When SrAgGa3 (space group Cmcm) is calculated with r2SCAN, the volume-normalized absorption cross section of a small nanosphere in water (400–700 nm) is 17 μm²/μm³ and the volume-normalized absorption cross section of a small nanosphere in water (700–1350 nm) is 5.1 μm²/μm³.
We ran r2SCAN on ScMg5 (space group P4/mmm) and found that its volume-normalized absorption cross section of a small nanosphere in water (400–700 nm) is 9.3 μm²/μm³ and its volume-normalized absorption cross section of a small nanosphere in water (700–1350 nm) is 2.6 μm²/μm³.
When Ta3NbAu (space group P-1) is calculated with r2SCAN, the volume-normalized absorption cross section of a small nanosphere in water (400–700 nm) is 14 μm²/μm³ and the volume-normalized absorption cross section of a small nanosphere in water (700–1350 nm) is 3.4 μm²/μm³.
We ran r2SCAN on Sc3Ru2RhSn3 (space group P-62m) and found that its volume-normalized absorption cross section of a small nanosphere in water (400–700 nm) is 11 μm²/μm³ and its volume-normalized absorption cross section of a small nanosphere in water (700–1350 nm) is 7.0 μm²/μm³.
We ran r2SCAN+rVV10 on K2SrInAs2 (space group Pmc21) and found that its volume-normalized absorption cross section of a small nanosphere in water (400–700 nm) is 9.5 μm²/μm³ and its volume-normalized absorption cross section of a small nanosphere in water (700–1350 nm) is 4.2 μm²/μm³.
We ran r2SCAN on Sr2Ni4GeP3 (space group P-4m2) and found that its volume-normalized absorption cross section of a small nanosphere in water (400–700 nm) is 28 μm²/μm³ and its volume-normalized absorption cross section of a small nanosphere in water (700–1350 nm) is 8.0 μm²/μm³.
We ran r2SCAN on LaYCo4P4 (space group P4/mmm) and found that its volume-normalized absorption cross section of a small nanosphere in water (400–700 nm) is 18 μm²/μm³ and its volume-normalized absorption cross section of a small nanosphere in water (700–1350 nm) is 7.7 μm²/μm³.
When La2Pd2Ga (space group C2/m) is calculated with r2SCAN, the volume-normalized absorption cross section of a small nanosphere in water (400–700 nm) is 23 μm²/μm³ and the volume-normalized absorption cross section of a small nanosphere in water (700–1350 nm) is 4.7 μm²/μm³.
We ran r2SCAN on YSn5 (space group Pmmn) and found that its volume-normalized absorption cross section of a small nanosphere in water (400–700 nm) is 7.9 μm²/μm³ and its volume-normalized absorption cross section of a small nanosphere in water (700–1350 nm) is 2.3 μm²/μm³.
We ran r2SCAN on CaRhGa2 (space group Pnma) and found that its volume-normalized absorption cross section of a small nanosphere in water (400–700 nm) is 17 μm²/μm³ and its volume-normalized absorption cross section of a small nanosphere in water (700–1350 nm) is 5.2 μm²/μm³.
We ran r2SCAN on Cu2InGe (space group P21/m) and found that its volume-normalized absorption cross section of a small nanosphere in water (400–700 nm) is 11 μm²/μm³ and its volume-normalized absorption cross section of a small nanosphere in water (700–1350 nm) is 3.0 μm²/μm³.
We ran r2SCAN on ZrSi2 (space group Fddd) and found that its volume-normalized absorption cross section of a small nanosphere in water (400–700 nm) is 11 μm²/μm³ and its volume-normalized absorption cross section of a small nanosphere in water (700–1350 nm) is 5.3 μm²/μm³.
We ran r2SCAN on Zr2V3Ru (space group P63/mmc) and found that its volume-normalized absorption cross section of a small nanosphere in water (400–700 nm) is 11 μm²/μm³ and its volume-normalized absorption cross section of a small nanosphere in water (700–1350 nm) is 3.0 μm²/μm³.
We ran r2SCAN on La2Rh2Ga (space group C2/c) and found that its volume-normalized absorption cross section of a small nanosphere in water (400–700 nm) is 14 μm²/μm³ and its volume-normalized absorption cross section of a small nanosphere in water (700–1350 nm) is 4.8 μm²/μm³.
We ran r2SCAN on Ba3Pt7Sn2 (space group R-3m) and found that its volume-normalized absorption cross section of a small nanosphere in water (400–700 nm) is 20 μm²/μm³ and its volume-normalized absorption cross section of a small nanosphere in water (700–1350 nm) is 4.5 μm²/μm³.
When TaMnRuAl (space group P4mm) is calculated with r2SCAN, the volume-normalized absorption cross section of a small nanosphere in water (400–700 nm) is 11 μm²/μm³ and the volume-normalized absorption cross section of a small nanosphere in water (700–1350 nm) is 4.2 μm²/μm³.
When Sc5Pd4In (space group P4/mmm) is calculated with r2SCAN, the volume-normalized absorption cross section of a small nanosphere in water (400–700 nm) is 26 μm²/μm³ and the volume-normalized absorption cross section of a small nanosphere in water (700–1350 nm) is 8.0 μm²/μm³.
When Sr2IrAu3Sn4 (space group P-4m2) is calculated with r2SCAN, the volume-normalized absorption cross section of a small nanosphere in water (400–700 nm) is 24 μm²/μm³ and the volume-normalized absorption cross section of a small nanosphere in water (700–1350 nm) is 5.5 μm²/μm³.
When La2V2N5 (space group C2/m) is calculated with r2SCAN, the volume-normalized absorption cross section of a small nanosphere in water (400–700 nm) is 7.7 μm²/μm³ and the volume-normalized absorption cross section of a small nanosphere in water (700–1350 nm) is 5.8 μm²/μm³.
We ran r2SCAN on HoCo2Si2 (space group I4/mmm) and found that its volume-normalized absorption cross section of a small nanosphere in water (400–700 nm) is 18 μm²/μm³ and its volume-normalized absorption cross section of a small nanosphere in water (700–1350 nm) is 6.9 μm²/μm³.
We ran r2SCAN on Y2NiC4 (space group Ibam) and found that its volume-normalized absorption cross section of a small nanosphere in water (400–700 nm) is 19 μm²/μm³ and its volume-normalized absorption cross section of a small nanosphere in water (700–1350 nm) is 7.7 μm²/μm³.
When Cu3Si (space group C2/m) is calculated with r2SCAN, the volume-normalized absorption cross section of a small nanosphere in water (400–700 nm) is 15 μm²/μm³ and the volume-normalized absorption cross section of a small nanosphere in water (700–1350 nm) is 4.3 μm²/μm³.
We ran r2SCAN on SrRu2Sb2 (space group I4/mmm) and found that its volume-normalized absorption cross section of a small nanosphere in water (400–700 nm) is 18 μm²/μm³ and its volume-normalized absorption cross section of a small nanosphere in water (700–1350 nm) is 6.6 μm²/μm³.
When La2PtP2 (space group P63/mmc) is calculated with r2SCAN, the volume-normalized absorption cross section of a small nanosphere in water (400–700 nm) is 12 μm²/μm³ and the volume-normalized absorption cross section of a small nanosphere in water (700–1350 nm) is 4.7 μm²/μm³.
We ran r2SCAN on Pd7InTe2 (space group I4/mmm) and found that its volume-normalized absorption cross section of a small nanosphere in water (400–700 nm) is 21 μm²/μm³ and its volume-normalized absorption cross section of a small nanosphere in water (700–1350 nm) is 4.1 μm²/μm³.
We ran r2SCAN on Zr6IrAs2 (space group P-62m) and found that its volume-normalized absorption cross section of a small nanosphere in water (400–700 nm) is 15 μm²/μm³ and its volume-normalized absorption cross section of a small nanosphere in water (700–1350 nm) is 4.0 μm²/μm³.
When Sc2RuInC (space group P4/mmm) is calculated with r2SCAN, the volume-normalized absorption cross section of a small nanosphere in water (400–700 nm) is 15 μm²/μm³ and the volume-normalized absorption cross section of a small nanosphere in water (700–1350 nm) is 6.2 μm²/μm³.
We ran r2SCAN on Nb2Rh5Ga (space group Pbam) and found that its volume-normalized absorption cross section of a small nanosphere in water (400–700 nm) is 6.0 μm²/μm³ and its volume-normalized absorption cross section of a small nanosphere in water (700–1350 nm) is 2.5 μm²/μm³.
We ran r2SCAN on ZrTi5C6 (space group C2/m) and found that its volume-normalized absorption cross section of a small nanosphere in water (400–700 nm) is 12 μm²/μm³ and its volume-normalized absorption cross section of a small nanosphere in water (700–1350 nm) is 5.8 μm²/μm³.
We ran r2SCAN on La2Ag3Al (space group Fmmm) and found that its volume-normalized absorption cross section of a small nanosphere in water (400–700 nm) is 30 μm²/μm³ and its volume-normalized absorption cross section of a small nanosphere in water (700–1350 nm) is 5.4 μm²/μm³.
We ran r2SCAN on SrLaRh2Ga4 (space group Amm2) and found that its volume-normalized absorption cross section of a small nanosphere in water (400–700 nm) is 20 μm²/μm³ and its volume-normalized absorption cross section of a small nanosphere in water (700–1350 nm) is 5.9 μm²/μm³.
We ran r2SCAN on Nb2PtAu (space group Cmmm) and found that its volume-normalized absorption cross section of a small nanosphere in water (400–700 nm) is 15 μm²/μm³ and its volume-normalized absorption cross section of a small nanosphere in water (700–1350 nm) is 3.9 μm²/μm³.